Computed values

Yb5Si3 [I4/mcm] | r2SCAN meta-GGA | calculated VBM–CBM gap: 0.00 eV
Sb4O4Se3 [#38] | HSE06 hybrid DFT | calculated VBM–CBM gap: 0.78 eV